{"compound": "US2O9", "space_group": "P-1", "system": "P substituting for O (site 1 of 9), 1 in 18", "method": "HSE", "remark": "doubtful", "calculated widest gap near the Fermi level [eV]": 2.260}
{"compound": "wurtzstannite Cu₂ZnGeS₄", "system": "vanadium atom occupying a Zn lattice site, 1 in 4", "method": "DSH", "calculated widest gap near the Fermi level [eV]": 2.044, "calculated gap between filled and empty levels [eV]": 2.044, "net spin moment of the cell [μB]": 3, "largest spin moment on one atom [μB]": 2.553, "experiment": "undoped Cu2ZnGeS4 (orthorhombic, Pmn21): band gap = 2.2 eV"}